Calculated properties

an O vacancy near the interface of amorphous Al2O3 on monolayer MoS2 (1.5 Å into the amorphous Al2O3 from interface 1) was studied in HISS (remark: one site in one model; shallow levels aren't counted; includes a wider rearrangement of the stack; a lower structure may be missing), where its thermodynamically stable charge state over the entire 1L-MoS$_2$ band gap equals 2 e.